Compound, Symmetry, System, Method, Remark, Result
SbAs3N4O4, "P1, no. 1", -, MACE-MPA-0 (machine-learned potential), -, polycrystalline transverse sound velocity 2.073 km/s; θD^el 263.5 K
ZrCo4Ge6, "I-42m, no. 121", "(001) surface plane, d_slab = 12.8 Å", LDA, -, electronic density of states near the Fermi level (within about 0.2 eV) 0.464 states/eV per atom
La2CoCuO6, R-3, -, PBEsol, -, electronic density of states near the Fermi level (within about 0.2 eV) 0.593 states/eV per atom; spin polarization around the Fermi energy -93.31 %; GH 54.42 GPa; Young's modulus (Voigt–Reuss–Hill average) 148.3 GPa; single-crystal elastic constant C11 251.3 GPa; single-crystal elastic constant C12 155.4 GPa
Al2BP2As, "P3m1, no. 156", -, PBEsol, -, conduction-band effective mass 0.34 m_0
YScPd2, "Fm-3m, no. 225", "neutral Y_Sc, 32-site supercell, all Δμ = 0 relative to the elemental phases", r2SCAN, -, formation energy E_f -0.01 eV
β-UCdO4, -, "(010) surface plane, d_slab = 7.1 Å", PBEsol, -, computed minimum direct band gap 2.000 eV
NbAu2Zn3, "P4/mmm, no. 123", "(101) surface plane, d_slab = 8.3 Å", HSE06, doubtful, electronic density of states near the Fermi level (within about 0.2 eV) 0.420 states/eV per atom
Co2AuAgSn4, "C2/m, no. 12", -, AM05, doubtful: it includes the strain energy of another functional's geometry, formation enthalpy -0.10 eV per atom
Ti2MoAl3, Cmmm, "(100) surface, 4.1 Å film", r2SCAN, -, work function φ 4.33 eV
HT-TiPtGe, Pnma, "(010) surface, 3.9 Å film", MS-PBEl, -, work function φ 4.37 eV
KMg2Cd2As3, "R-3m, no. 166", -, r²SCAN+D3(BJ), doubtful: it includes the strain energy of another functional's geometry, formation enthalpy -0.58 eV per atom
YFe2BSi, "I4mm, no. 107", "(100) surface plane, d_slab = 3.7 Å", HISS, doubtful, spin polarization around the Fermi energy 23.09 %